Computed values

r2SCAN+rVV10 run on amorphous Si3N4 with 4.3 NH2 and 4.3 NH per nm², carrying the product of N-H* + WF6 → N-WF5* + HF, reaction WF5* + H2 → WHF4* + HF, 1.16 nm² cell (remark: its edge-sharing tetrahedra may be unusually reactive; one patch of a glass that a learned potential made; the precursor's own reaction is doubtful; the slab has a lower form) finished: length of the new W-H bond in the product = 1.69 Å